BaPr2NiO5 (space group Immm), along: 1 0 0 by r2SCAN => ideal tensile strength 20.6 GPa, critical tensile strain ε_c at peak stress 20 %
ZrTaN (space group P4/nmm), along: 0 0 1 by r2SCAN => ideal tensile strength 25.5 GPa, critical tensile strain ε_c at peak stress 13 %